Computed values

crystal & space group & case & method & remark & formation energy [eV per atom] \\
\hline
Ti2Cu3Ag3 & Pmm2, no. 25 & 1 + 1 superlattice & DFT-LDA & doubtful: it includes the strain energy of another functional's geometry & 0.1 \\